Task: estimate the r²SCAN result for Y2ZnCu in Fm-3m, No. 225 (remark: doubtful: it includes the strain energy of another functional's geometry).
Answer: alloy formation enthalpy from the Pm-3m parent compounds YZn and YCu 10.25 meV per atom